Simulation summary

α-quartz GeO₂ (P3₁21, #152), Mg-for-Ge substitution, charge +2, spin 2, about C1 symmetry, nucleus: Ge with 4 O at 1.72 to 1.82 Å, 4.24 Å from the atom with the most spin | PBEsol on HSE06 geometries (remark: a lower, rearranged state exists; the ground state is unsure; another electronic state than HSE06's; the isotropic part lacks core polarization) | isotropic component of the germanium-73 hyperfine tensor: 4.45 MHz | ⁷³Ge dipolar hyperfine constant T (A∥ = a_iso + 2T): 0.04 MHz
zincblende Si₀.₅Ge₀.₅, Co-for-Si substitution, an ordered alloy, charge -1, spin 1, about Cs symmetry, nucleus: Ge with 1 Co at 2.36 Å and 3 Si at 2.39 to 2.40 Å, 2.36 Å from the atom with the most spin | PBEsol on HSE06 geometries (remark: the isotropic part lacks core polarization) | isotropic component of the germanium-73 hyperfine tensor: -15.0 MHz | ⁷³Ge dipolar hyperfine constant T (A∥ = a_iso + 2T): -2.15 MHz
Ge, substitutional Cr dopant, at the measured lattice, charge -1, spin 3/2, about C3v symmetry, nucleus: Ge with 4 Ge at 2.45 to 2.46 Å, 6.17 Å from the atom with the most spin, mean of 6 alike | PBEsol on HSE06 geometries (remark: may be spin-contaminated; sensitive to the k-mesh; the isotropic part lacks core polarization) | isotropic component of the germanium-73 hyperfine tensor: 0.08 MHz | ⁷³Ge dipolar hyperfine constant T (A∥ = a_iso + 2T): 0.24 MHz